Simulation summary

BaSrHfTiO<sub>6</sub> (P4<sub>2</sub>/mmc) / HSE06 (remark: doubtful: it includes the strain energy of another functional's geometry) / energy relative to the F-43m ordering: 9.395 meV per atom
BaPbTiSnO<sub>6</sub> (P4/nmm) / PBE / energy relative to the F-43m ordering: 0.803 meV per atom
LiZnN (P4/nmm) / LDA (remark: doubtful: it includes the strain energy of another functional's geometry) / energy relative to the F-43m ordering: 110.5 meV per atom
BaSrHfZrO6 (P4/nmm) / PBE (remark: doubtful: it includes the strain energy of another functional's geometry) / energy relative to the F-43m ordering: 0.596 meV per atom
BaSrScTaO<sub>6</sub> (P4<sub>2</sub>/mmc) / PBEsol / energy relative to the F-43m ordering: -1.882 meV per atom
RuPtAgAl (P4/nmm) / PET-OMat-S (machine-learned potential) / energy relative to the F-43m ordering: 16.62 meV per atom
MnCoS (P-43m) / SCAN (remark: doubtful: it includes the strain energy of another functional's geometry) / energy relative to the F-43m ordering: 195.3 meV per atom
LiCuS (P4<sub>2</sub>/mmc) / r2SCAN / energy relative to the F-43m ordering: 17.12 meV per atom
CsRbNaScF<sub>6</sub> (P4/nmm) / PBE / energy relative to the F-43m ordering: -2.145 meV per atom
CsKWF<sub>6</sub> (P4/nmm) / PBEsol (remark: doubtful: it includes the strain energy of another functional's geometry) / energy relative to the F-43m ordering: -6.486 meV per atom